Relaxed structures from a DFT study of a Ga vacancy near the interface of SiO2 on GaN(1-100)

They can include metastable forms and reference structures, such as a clean host or a free molecule. Learned potentials proposed many of the starting structures, and made any amorphous part.

A periodic cell (Ga79H4N80O70Si35, charge +1), relaxed in r2SCAN:
268
Lattice="12.7344 0 0 0 10.3688 0 -0.7418 0.9081 25.2844" pbc="T T T"
N 10.912 5.365 0.363
N 4.547 4.775 0.64
Ga 1.407 8.011 0.588
N 10.827 9.738 0.618
N 1.472 10 0.609
N 7.747 4.518 0.667
N 1.373 4.623 0.723
Ga 7.729 2.593 0.822
Ga 4.574 2.827 0.809
Ga 7.656 7.931 0.798
Ga 4.534 7.993 0.828
N 4.623 9.951 0.829
Ga 1.296 2.66 0.904
N 7.674 9.896 0.929
Ga 10.901 7.703 0.984
Ga 12.518 0.154 1.476
Ga 9.342 5.314 1.531
Ga 12.503 5.4 1.456
Ga 2.949 5.408 1.613
N 12.627 7.359 1.644
Ga 9.338 0.102 1.692
Ga 3.004 0.218 1.721
N 3.002 2.156 1.721
Ga 6.16 5.34 1.656
N 6.097 7.28 1.749
N 2.895 7.359 1.677
O 9.236 1.999 1.824
N 6.14 2.152 1.799
N 9.223 7.272 1.762
Ga 6.138 0.214 1.854
Ga 12.563 2.743 3.336
N 12.502 4.718 3.313
N 9.351 4.695 3.388
N 2.974 4.753 3.448
N 12.524 9.939 3.364
Ga 2.995 2.799 3.534
Ga 9.355 2.762 3.541
N 6.156 4.736 3.493
Ga 2.936 7.962 3.518
Ga 12.557 7.973 3.48
N 2.969 9.916 3.514
N 9.355 9.896 3.522
Ga 6.17 2.791 3.592
Ga 6.136 7.939 3.57
Ga 9.309 7.942 3.565
N 6.148 9.892 3.62
N 10.988 2.135 4.338
Ga 1.35 5.367 4.345
Ga 10.947 5.354 4.331
Ga 1.363 0.207 4.381
Ga 10.963 0.182 4.382
N 1.371 2.157 4.383
Ga 4.551 5.388 4.414
Ga 7.768 5.364 4.392
N 1.359 7.322 4.439
N 10.958 7.315 4.392
Ga 4.543 0.194 4.478
Ga 7.767 0.183 4.465
N 4.565 2.147 4.461
N 7.776 2.136 4.462
N 4.522 7.331 4.451
N 7.734 7.308 4.471
Ga 1.365 2.796 6.226
Ga 10.954 2.789 6.21
N 1.362 4.747 6.191
N 4.562 4.749 6.244
N 7.764 4.74 6.231
N 10.939 4.741 6.181
Ga 10.959 7.963 6.249
N 1.367 9.929 6.212
N 10.953 9.921 6.213
Ga 4.564 2.797 6.283
Ga 7.766 2.79 6.285
Ga 1.375 7.974 6.275
Ga 4.539 7.973 6.293
Ga 7.746 7.966 6.3
N 4.546 9.923 6.286
N 7.76 9.917 6.282
N 2.954 2.157 7.144
N 12.517 2.151 7.143
Ga 2.952 5.391 7.145
Ga 12.517 5.387 7.147
N 6.167 2.154 7.174
N 9.373 2.154 7.163
Ga 6.165 5.387 7.162
Ga 9.36 5.38 7.152
N -0.2 7.339 7.21
N 2.949 7.343 7.219
N 6.138 7.336 7.19
N 9.368 7.332 7.163
Ga -0.206 10.565 7.16
Ga 2.948 10.572 7.172
Ga 6.152 10.568 7.176
Ga 9.366 10.566 7.16
Ga -0.226 2.804 8.978
Ga 2.961 2.805 8.972
Ga 6.167 2.809 9.004
Ga 9.349 2.803 9.015
N -0.219 4.76 8.984
N 2.953 4.761 8.972
N 6.17 4.761 8.997
N 9.355 4.752 8.99
Ga 6.139 7.984 9.028
Ga 9.373 7.985 8.998
N -0.205 9.934 8.987
N 2.956 9.939 8.995
N 6.146 9.933 8.993
N 9.355 9.94 8.986
Ga -0.178 7.986 9.067
Ga 2.955 7.995 9.075
N 1.366 2.151 9.856
N 4.564 2.157 9.868
N 7.748 2.185 9.949
N 10.934 2.172 9.935
Ga 1.371 5.427 9.912
Ga 4.555 5.413 9.882
Ga 7.771 5.378 9.937
Ga 10.933 5.385 9.947
N 7.767 7.331 9.866
Ga 1.378 10.555 9.938
Ga 4.55 10.567 9.917
Ga 7.741 10.598 9.879
Ga 10.946 10.582 9.909
N 10.955 7.338 9.952
N 4.547 7.363 9.994
N 1.399 7.372 10.085
Ga 1.373 2.852 11.637
Ga 4.548 2.828 11.668
N 1.363 4.815 11.721
N 4.556 4.785 11.683
Ga 7.776 8.018 11.65
N 4.532 9.94 11.735
N 10.949 9.934 11.719
N 7.724 9.961 11.675
Ga 7.715 2.814 11.817
Ga 10.938 2.83 11.775
N 7.787 4.756 11.796
N 10.911 4.777 11.794
Ga 10.963 7.988 11.773
N 1.386 9.914 11.756
Ga 4.575 8.007 11.86
Ga 1.416 7.996 12.023
N 2.945 2.21 12.518
N -0.171 2.131 12.609
N 9.338 2.13 12.642
Ga 6.146 5.366 12.65
N 6.255 7.32 12.618
N 9.327 7.411 12.647
Ga 9.329 10.565 12.595
N 6.089 2.127 12.722
Ga 2.983 5.399 12.674
Ga -0.203 10.535 12.684
Ga 6.137 10.533 12.669
Ga 2.958 10.599 12.721
Ga -0.214 5.357 12.751
Ga 9.348 5.434 12.792
N -0.238 7.312 12.909
N 3.104 7.362 13.12
H 9.373 2.4 13.628
Si 0.025 2.748 14.241
Si 2.882 2.842 14.166
O 2.87 4.431 14.173
O 5.961 4.406 14.178
O 6.112 9.531 14.195
O 9.172 9.76 14.193
H 2.869 10.26 14.195
Si 5.743 2.832 14.323
O -0.181 4.332 14.251
Si 6.386 7.957 14.265
Si 9.231 8.165 14.259
O -0.232 9.621 14.264
Si 12.161 8.078 14.51
O 9.509 5.073 14.568
O 1.493 2.267 14.772
O 4.265 2.329 14.817
Si 3.643 7.507 14.902
O 7.843 7.583 14.896
O 10.621 7.744 14.945
O 5.216 7.088 14.964
O 11.607 1.955 15.057
O 6.672 2.184 15.439
O 3.705 8.95 15.697
O 0.206 7.416 15.751
O 2.858 6.483 15.867
Si 9.373 4.798 16.143
O 7.893 4.248 16.458
Si 11.381 2.392 16.594
O 10.407 3.649 16.622
Si 7.292 2.806 16.787
O 8.351 1.653 17.089
O 0.086 2.812 17.184
O 9.602 5.986 17.219
Si 3.915 9.227 17.299
Si 0.142 7.655 17.363
O 10.83 1.179 17.512
Si 2.803 6.477 17.497
O 0.475 9.226 17.557
O 2.839 10.383 17.679
O 1.258 6.636 17.959
O 3.618 7.787 17.995
O 5.31 9.677 18.022
O 6.34 3.018 18.057
O 11.495 7.417 18.141
Si 9.382 1.281 18.229
O 3.489 5.179 18.167
Si 1.467 10.08 18.488
Si 10.118 6.699 18.562
Si 0.468 2.607 18.736
O 8.947 10.256 18.834
O 0.795 1.058 19.035
O 1.718 3.513 19.038
O 8.952 7.705 19.045
O 9.408 2.475 19.343
Si 3.156 4.087 19.32
O 4.208 2.88 19.396
Si 5.79 2.623 19.508
Si 5.638 9.915 19.618
O 11.996 3.163 19.651
O 1.84 9.123 19.721
O 6.075 1.082 19.848
Si 8.549 9.055 19.804
O 10.421 5.813 19.91
O 6.948 9.054 20.086
Si 10.659 2.645 20.366
O 4.323 9.635 20.552
O 6.466 3.481 20.715
O 11.007 1.117 20.782
O 3.122 4.73 20.793
O 3.338 7.294 20.935
Si 2.93 8.838 20.858
O 9.488 9.265 21.139
O 8.175 5.451 21.196
Si 9.793 5.323 21.317
O 5.479 5.843 21.303
O 10.237 3.753 21.486
Si 3.867 5.923 21.539
Si 6.721 4.826 21.556
Si 10.793 10.126 21.601
O 12.084 9.134 21.689
O 2.073 9.171 22.195
O 10.33 6.183 22.658
Si 0.573 9.353 22.768
O 3.411 5.781 23.104
O 10.527 10.749 23.084
O 0.323 10.933 23.131
O 6.761 4.616 23.183
O 8.107 10.517 23.84
O 2.626 0.962 23.87
O 8.16 6.724 23.883
O 5.434 11.008 23.891
O 5.574 6.723 24.146
Si 9.753 6.813 24.052
O 0.374 8.471 24.121
N 9.772 3.711 24.238
Si 6.889 5.825 24.241
Si 9.63 10.197 24.241
Si 1.091 1.32 24.3
O 9.938 8.521 24.292
Si 3.985 6.565 24.379
Si 6.898 0.972 24.544
Si 4.058 1.27 24.517
O 0.733 2.866 24.505
N 10.512 2.97 24.549
O 3.434 8.052 24.541
O 7.268 2.518 24.616
O 4.215 2.861 24.567
H 6.859 8.573 24.597
H 0.677 5.719 25.003

A periodic cell (Ga79H4N80O70Si35, charge -1), relaxed in r2SCAN:
268
Lattice="12.7344 0 0 0 10.3688 0 -0.7418 0.9081 25.2844" pbc="T T T"
N 10.917 5.482 0.339
N 10.51 9.434 0.384
N 7.737 4.487 0.658
N 1.416 4.742 0.714
N 4.559 4.796 0.664
Ga 1.356 8.11 0.666
N 1.453 10.048 0.699
Ga 7.722 2.546 0.794
Ga 4.578 2.844 0.842
Ga 7.694 7.928 0.833
Ga 4.518 8.028 0.835
N 4.593 9.98 0.844
Ga 10.855 7.64 0.914
N 7.656 9.883 0.888
Ga 1.278 2.783 1.041
Ga 12.306 0.378 1.547
Ga 9.338 5.29 1.531
Ga 12.538 5.46 1.475
Ga 9.435 0.08 1.598
Ga 2.963 5.466 1.633
Ga 6.175 5.353 1.662
N 6.091 7.293 1.748
N 2.897 7.407 1.705
N 12.589 7.396 1.675
Ga 6.146 0.207 1.834
Ga 2.971 0.25 1.757
O 9.202 1.984 1.803
N 6.149 2.148 1.805
N 3.037 2.188 1.756
N 9.201 7.201 1.821
Ga -0.068 2.79 3.228
N 12.521 4.792 3.348
N 9.375 4.672 3.396
Ga 9.409 2.736 3.51
N 6.181 4.744 3.501
N 2.999 4.776 3.468
Ga 2.953 7.995 3.539
Ga 12.569 7.997 3.511
N 9.39 9.9 3.488
N 12.595 9.9 3.524
Ga 3.022 2.814 3.557
Ga 6.21 2.794 3.586
Ga 6.157 7.95 3.567
Ga 9.337 7.95 3.566
N 3.005 9.942 3.561
N 6.175 9.901 3.618
N 11.052 2.159 4.318
Ga 10.966 5.371 4.331
Ga 1.388 0.221 4.429
Ga 7.814 0.184 4.43
Ga 11.014 0.197 4.355
N 1.42 2.173 4.431
Ga 1.368 5.391 4.356
Ga 4.575 5.404 4.415
Ga 7.803 5.37 4.379
N 10.961 7.321 4.43
Ga 4.579 0.213 4.48
N 7.816 2.138 4.463
N 4.611 2.166 4.482
N 1.394 7.33 4.47
N 4.549 7.346 4.47
N 7.749 7.314 4.487
Ga 1.393 2.809 6.232
Ga 10.992 2.796 6.171
N 1.387 4.763 6.218
N 7.788 4.752 6.237
N 10.96 4.752 6.198
Ga 10.975 7.991 6.248
N 10.964 9.945 6.237
Ga 4.596 2.814 6.286
Ga 7.8 2.799 6.269
N 4.587 4.767 6.26
Ga 1.398 7.996 6.281
Ga 4.563 7.991 6.296
Ga 7.769 7.981 6.295
N 1.411 9.945 6.281
N 4.58 9.94 6.306
N 7.787 9.932 6.278
Ga -0.199 5.405 7.143
Ga 2.974 5.41 7.146
Ga 9.385 5.394 7.145
N -0.195 2.167 7.156
N 2.992 2.177 7.169
N 6.203 2.171 7.186
N 9.404 2.172 7.165
Ga 6.193 5.404 7.155
N 9.386 7.346 7.182
N -0.181 7.357 7.228
N 2.977 7.359 7.241
N 6.162 7.352 7.207
Ga -0.188 10.581 7.16
Ga 2.984 10.593 7.19
Ga 6.187 10.584 7.169
Ga 9.389 10.585 7.154
Ga -0.208 2.822 8.97
Ga 2.985 2.826 8.974
Ga 6.193 2.827 8.999
Ga 9.373 2.82 9
N -0.201 4.778 8.997
N 2.974 4.782 8.989
N 6.19 4.779 9.005
N 9.374 4.769 8.999
Ga 6.16 8.004 9.027
Ga 9.39 8.004 8.996
N -0.188 9.952 9.008
N 2.985 9.957 9.025
N 6.17 9.953 9.004
N 9.37 9.959 9.001
Ga -0.162 8.005 9.065
Ga 2.977 8.014 9.077
N 1.386 2.17 9.862
N 4.591 2.177 9.878
N 10.953 2.19 9.942
Ga 1.387 5.446 9.911
Ga 4.576 5.434 9.88
Ga 7.79 5.397 9.93
Ga 10.951 5.404 9.942
N 7.785 7.349 9.88
Ga 1.397 10.574 9.939
Ga 4.577 10.587 9.922
Ga 7.762 10.617 9.882
Ga 10.963 10.6 9.91
N 7.773 2.203 9.956
N 4.569 7.382 10.009
N 10.971 7.357 9.966
N 1.418 7.391 10.099
Ga 1.389 2.872 11.631
Ga 4.564 2.85 11.662
N 1.376 4.834 11.728
N 4.572 4.806 11.689
Ga 7.788 8.037 11.655
N 4.552 9.961 11.749
N 7.739 9.982 11.689
N 10.961 9.952 11.733
Ga 7.733 2.833 11.809
Ga 10.952 2.847 11.768
N 7.799 4.775 11.797
N 10.925 4.795 11.799
Ga 10.974 8.005 11.776
N 1.401 9.933 11.77
Ga 4.591 8.027 11.86
Ga 1.426 8.013 12.018
N 2.961 2.232 12.521
N -0.153 2.15 12.607
N 9.354 2.149 12.649
Ga 6.162 5.386 12.647
N 6.267 7.34 12.632
Ga 9.343 10.585 12.603
N 6.102 2.149 12.722
Ga 2.997 5.418 12.668
N 9.338 7.425 12.658
Ga -0.189 10.55 12.689
Ga 2.974 10.619 12.724
Ga 6.153 10.553 12.678
Ga -0.202 5.371 12.751
Ga 9.358 5.445 12.783
N -0.226 7.326 12.922
N 3.118 7.379 13.128
H 9.387 2.431 13.631
Si 0.038 2.762 14.235
Si 2.894 2.866 14.162
O 5.975 4.431 14.184
O 2.881 4.454 14.173
O 6.123 9.55 14.21
O 9.185 9.775 14.203
H 2.894 10.295 14.202
Si 5.752 2.857 14.313
O -0.181 4.345 14.259
Si 6.393 7.975 14.275
Si 9.238 8.179 14.264
O -0.224 9.634 14.275
Si 12.166 8.091 14.517
O 9.485 5.029 14.553
O 1.507 2.292 14.775
O 4.276 2.359 14.82
Si 3.644 7.515 14.901
O 7.85 7.601 14.908
O 11.628 1.94 15.036
O 5.222 7.11 14.981
O 10.626 7.752 14.951
O 6.682 2.193 15.416
O 3.689 8.952 15.706
O 0.194 7.435 15.774
O 2.851 6.49 15.862
Si 9.374 4.754 16.128
O 7.894 4.23 16.494
Si 11.381 2.343 16.577
O 10.395 3.592 16.599
Si 7.28 2.784 16.785
O 8.329 1.617 17.057
O 0.079 2.761 17.181
O 9.652 5.95 17.171
Si 3.894 9.215 17.31
Si 0.115 7.653 17.389
O 10.814 1.114 17.46
Si 2.784 6.47 17.491
O 0.44 9.222 17.605
O 2.813 10.363 17.692
O 6.297 2.978 18.033
O 1.24 6.628 17.96
O 3.603 7.771 18
O 5.289 9.662 18.025
O 3.46 5.163 18.149
Si 9.363 1.2 18.179
O 11.474 7.395 18.173
Si 1.454 10.065 18.526
Si 10.097 6.639 18.551
Si 0.447 2.595 18.744
O 8.913 10.154 18.716
O 8.881 7.61 18.983
O 0.811 1.06 19.064
O 1.67 3.539 19.051
O 9.377 2.371 19.31
Si 3.121 4.095 19.327
O 4.159 2.871 19.38
Si 5.742 2.604 19.494
O 11.942 3.132 19.616
Si 5.62 9.895 19.625
Si 8.534 8.982 19.736
O 1.836 9.103 19.744
O 6.044 1.068 19.833
O 10.373 5.726 19.877
O 6.938 9.031 20.059
Si 10.627 2.554 20.336
O 4.309 9.628 20.56
O 11.032 1.032 20.697
O 6.404 3.469 20.69
O 3.095 4.763 20.784
Si 2.902 8.87 20.923
O 3.296 7.324 21.023
O 9.534 9.166 21.006
O 8.136 5.378 21.172
Si 9.753 5.223 21.294
O 5.448 5.843 21.278
O 10.171 3.646 21.445
Si 6.669 4.8 21.556
Si 3.844 5.934 21.574
Si 10.773 10.073 21.573
O -0.635 9.146 21.736
O 2.047 9.294 22.224
O 10.331 6.034 22.614
Si 0.546 9.428 22.854
O 10.318 10.726 22.967
O 3.405 5.765 23.132
O 6.663 4.565 23.167
O 0.219 10.986 23.239
O 7.884 10.429 23.615
O 8.154 6.568 23.801
O 2.531 1.077 23.912
O 9.875 8.404 23.929
O 5.323 11.014 23.877
Si 9.738 6.759 23.967
O 5.572 6.71 24.126
Si 9.398 10.016 24.054
Si 6.856 5.768 24.238
O 0.404 8.514 24.18
Si 0.993 1.382 24.426
N 10.471 2.894 24.379
N 9.735 3.703 24.372
Si 3.987 6.569 24.406
Si 6.824 0.927 24.488
Si 3.985 1.312 24.54
O 3.447 8.061 24.545
O 7.236 2.47 24.573
O 0.636 2.929 24.64
O 4.212 2.899 24.584
H 6.984 8.446 24.656
H 0.731 5.849 24.999

A periodic cell (Ga79H4N80O70Si35, charge -3), relaxed in r2SCAN:
268
Lattice="12.7344 0 0 0 10.3688 0 -0.7418 0.9081 25.2844" pbc="T T T"
Ga 8.801 2.611 0.273
N 10.908 4.999 0.344
N 7.89 4.522 0.601
N 4.61 4.778 0.619
Ga 1.383 8.034 0.628
Ga 10.926 7.971 0.613
N 10.811 9.921 0.593
N 1.437 10 0.606
Ga 1.36 2.766 0.703
N 1.417 4.733 0.665
Ga 7.731 7.957 0.731
Ga 4.646 2.797 0.803
Ga 4.574 8.004 0.82
N 7.651 9.889 0.93
N 4.6 9.953 0.854
Ga 12.451 5.383 1.404
Ga 12.444 0.32 1.465
Ga 9.424 5.362 1.502
Ga 6.276 5.242 1.608
Ga 2.99 5.427 1.578
N 9.352 7.331 1.648
N 12.541 7.379 1.569
Ga 2.963 0.279 1.688
N 12.635 2.144 1.657
N 2.982 2.215 1.669
N 6.166 7.24 1.696
N 2.927 7.376 1.67
Ga 9.31 0.167 1.76
Ga 6.156 0.319 1.834
N 9.357 1.995 1.882
N 6.025 2.164 1.87
N 12.502 4.781 3.341
Ga 12.476 2.8 3.365
N 2.976 4.78 3.438
N 9.352 4.766 3.413
Ga 12.514 7.999 3.394
N 12.491 9.947 3.387
Ga 2.96 2.81 3.478
Ga 9.322 2.802 3.488
N 6.172 4.757 3.5
Ga 9.349 7.942 3.471
Ga 2.936 8.004 3.484
Ga 6.162 7.956 3.494
N 2.945 9.959 3.51
Ga 6.158 2.796 3.564
N 6.141 9.901 3.618
N 9.335 9.871 3.582
Ga 1.318 0.255 4.335
Ga 1.342 5.405 4.301
Ga 10.948 5.391 4.319
Ga 4.536 0.237 4.428
Ga 7.754 0.215 4.44
Ga 10.941 0.232 4.361
N 1.352 2.2 4.416
N 10.939 2.179 4.442
Ga 4.56 5.409 4.364
Ga 7.778 5.389 4.368
N 7.755 7.331 4.439
N 10.96 7.34 4.404
N 1.348 7.361 4.408
N 4.534 7.358 4.427
N 4.517 2.181 4.496
N 7.746 2.162 4.513
Ga 1.358 2.828 6.207
Ga 10.931 2.821 6.225
N 1.36 4.788 6.199
N 4.557 4.787 6.246
N 10.933 4.779 6.216
Ga 1.361 8.013 6.219
Ga 4.54 8.008 6.24
Ga 7.75 8.001 6.24
Ga 10.95 8.005 6.211
N 1.355 9.966 6.218
N 10.939 9.956 6.244
Ga 4.54 2.83 6.268
Ga 7.748 2.82 6.279
N 7.758 4.776 6.252
N 7.745 9.947 6.3
N 4.535 9.955 6.281
Ga 2.946 5.429 7.114
Ga 6.16 5.421 7.135
Ga 9.354 5.417 7.137
Ga 12.514 5.423 7.126
Ga 2.935 10.608 7.137
Ga 6.136 10.603 7.148
Ga 9.352 10.603 7.144
Ga 12.518 10.605 7.139
N 2.939 2.191 7.178
N 6.144 2.189 7.202
N 9.347 2.188 7.213
N 12.512 2.189 7.178
N -0.203 7.375 7.21
N 2.944 7.381 7.204
N 6.138 7.371 7.178
N 9.36 7.368 7.166
Ga -0.233 2.84 8.973
Ga 2.95 2.841 8.966
Ga 6.154 2.843 8.996
Ga 9.335 2.837 9.018
N -0.226 4.797 9.001
N 2.948 4.8 8.979
N 6.163 4.797 9.007
N 9.347 4.788 9.011
Ga -0.189 8.021 9.035
Ga 2.948 8.028 9.035
Ga 6.135 8.019 8.991
Ga 9.362 8.021 8.97
N -0.214 9.968 9.001
N 2.946 9.972 8.997
N 6.134 9.967 8.999
N 9.343 9.974 9.006
N 1.358 2.184 9.878
N 4.553 2.19 9.887
Ga 4.549 5.446 9.865
Ga 7.762 5.412 9.927
Ga 10.925 5.419 9.938
Ga 1.364 5.46 9.896
N 7.757 7.364 9.868
Ga 1.37 10.589 9.922
Ga 4.538 10.6 9.898
Ga 7.728 10.63 9.866
Ga 10.937 10.616 9.898
N 7.732 2.217 9.974
N 10.926 2.206 9.958
N 4.54 7.396 9.986
N 10.947 7.373 9.955
N 1.394 7.405 10.084
Ga 1.366 2.881 11.636
Ga 7.767 8.046 11.637
Ga 4.541 2.857 11.664
N 1.354 4.845 11.724
N 4.553 4.815 11.687
N 4.521 9.97 11.736
N 7.712 9.991 11.682
N 10.94 9.965 11.731
Ga 7.707 2.845 11.815
Ga 10.93 2.86 11.775
N 7.782 4.788 11.813
N 10.901 4.808 11.81
Ga 4.568 8.035 11.831
Ga 10.948 8.018 11.758
N 1.377 9.945 11.762
Ga 1.401 8.023 11.989
N 2.939 2.239 12.531
N -0.174 2.16 12.625
Ga 6.139 5.389 12.649
N 6.245 7.348 12.616
Ga 9.317 10.596 12.588
N 6.079 2.153 12.735
N 9.329 2.16 12.658
Ga -0.221 5.382 12.746
Ga 2.975 5.424 12.652
N 9.316 7.437 12.655
Ga -0.21 10.559 12.685
Ga 2.95 10.624 12.715
Ga 6.124 10.558 12.661
Ga 9.342 5.455 12.809
N -0.25 7.338 12.907
N 3.099 7.381 13.11
H 9.361 2.428 13.643
Si 0.023 2.777 14.248
Si 2.881 2.874 14.165
O 5.974 4.427 14.192
O 2.875 4.461 14.161
O 6.093 9.556 14.198
O 9.158 9.793 14.195
H 2.869 10.304 14.196
Si 5.744 2.853 14.33
O -0.188 4.362 14.261
Si 6.371 7.982 14.255
Si 9.216 8.197 14.255
O -0.233 9.637 14.274
Si 12.148 8.094 14.503
O 9.506 5.082 14.599
O 1.494 2.313 14.791
O 4.26 2.371 14.835
Si 3.63 7.499 14.873
O 7.828 7.617 14.897
O 10.605 7.779 14.949
O 5.211 7.099 14.959
O 11.621 1.964 15.066
O 6.663 2.175 15.441
O 0.174 7.396 15.741
O 3.678 8.934 15.677
O 2.846 6.465 15.832
Si 9.386 4.769 16.173
O 7.922 4.174 16.475
Si 11.379 2.341 16.617
O 10.431 3.622 16.642
Si 7.29 2.746 16.809
O 8.299 1.55 17.116
O 0.081 2.719 17.24
O 9.583 5.945 17.264
Si 3.904 9.178 17.282
Si 0.111 7.612 17.358
O 10.791 1.091 17.451
Si 2.793 6.427 17.462
O 0.43 9.188 17.546
O 2.812 10.318 17.657
O 1.25 6.6 17.921
O 3.642 7.717 17.95
O 5.296 9.636 17.991
O 6.327 3 18.06
O 3.434 5.102 18.117
Si 9.365 1.152 18.228
O 11.488 7.337 18.158
Si 1.456 9.996 18.488
Si 10.128 6.6 18.641
Si 0.462 2.516 18.799
O 8.967 10.107 18.811
O 0.827 0.973 19.073
O 1.696 3.452 19.093
O 8.983 7.603 19.17
O 9.41 2.338 19.33
Si 3.139 4.051 19.332
O 4.2 2.849 19.387
Si 5.784 2.589 19.521
O 1.853 8.974 19.646
Si 5.619 9.871 19.599
O 11.97 3.002 19.7
O 6.071 1.036 19.796
O 10.479 5.652 19.915
Si 8.544 8.979 19.879
O 6.917 8.993 20.047
Si 10.629 2.458 20.414
O 4.277 9.632 20.494
O 6.464 3.414 20.727
O 10.945 0.933 20.805
O 3.133 4.741 20.771
Si 2.912 8.783 20.846
O 3.42 7.273 20.911
O 8.22 5.337 21.091
O 5.521 5.778 21.236
O 9.373 9.238 21.245
Si 9.827 5.157 21.345
O 10.187 3.568 21.488
Si 3.926 5.9 21.547
Si 6.771 4.778 21.551
O 11.97 9.041 21.82
Si 10.682 10.048 21.821
O 1.993 9.113 22.109
O 10.402 5.918 22.659
Si 0.53 9.285 22.818
O 3.474 5.782 23.093
O 0.283 10.867 23.12
O 6.839 4.63 23.154
O 10.466 10.825 23.198
O 8.279 6.674 23.775
O 8.081 10.895 23.838
O 5.337 10.954 23.889
O 2.582 11.146 23.85
Si 9.888 6.645 24.078
O 5.641 6.719 24.07
Si 6.983 5.862 24.225
O 10.335 8.189 24.189
O 0.535 8.401 24.156
Si 9.54 1.154 24.305
Si 1.072 1.256 24.294
O 9.435 2.741 24.419
O 0.788 2.821 24.36
Si 4.063 6.567 24.387
Si 3.968 1.224 24.525
O 3.949 2.818 24.51
O 3.513 8.055 24.516
H 6.993 8.605 24.518
Si 6.753 1.065 24.582
O 6.707 2.64 24.71
H 0.708 5.97 24.981
